Calculated properties

When orthorhombic In$_2$GaAl$_2$N$_5$ (space group Imm2) is calculated with AM05, the electron effective mass is 0.16 m_e.
When a sheet of WMoS2Te2 (space group Cm) (1 layer) is calculated with rev-vdW-DF2, the electron effective mass is 0.51 m_e.
When ScAlO3 (space group R32) is calculated with GGA-PBE (remark: doubtful), the electron effective mass is 1.88 m_e.
We ran LDA on monoclinic PbGe$_3$STe$_2$Se (space group Pm) (remark: doubtful: the gap is so narrow that the bands may be inverted) and found that its electron effective mass is 0.26 m_e.